Calculated properties

DFT-HSE06 gives Hf2VCN2 (#8) (lattice fixed to that of Nb2VCN2) an electronic DOS in a window of about ±0.2 eV centered on the Fermi energy of 0.513 states/eV per atom.
DFT (LDA) predicts that Hf3Sn2S5Se5 (P3m1) has a computed min. direct gap of 1.136 eV.
GW (G0W0 from HSE06) gives NaLi2P (#225) a computed band gap Eg of 2.80 eV.
PBEsol0 gives Cs2RbAgF4 (#71) a computed band gap Eg of 4.72 eV.
r2SCAN+D3(BJ) gives NbO2 (P63/mmc) an E_f of -2.42 eV per atom. Experiment gives Nb2O4 (I41/a) a formation enthalpy of -387.8 kcal/mol (298 K).
r2SCAN+SOC predicts that Sn4SSe2Te (#160) (remark: doubtful: it includes the strain energy of another functional's geometry) has an E_f of -0.35 eV per atom.
r2SCAN+D4 predicts that Cd4ZnS5 (#160) has a direction-averaged optical dielectric constant of 5.508 and a static refractive index n(0) averaged over directions of 2.347.
RPA@r2SCAN predicts that CaAuH3 (R3m) has an E_f of -0.23 eV per atom.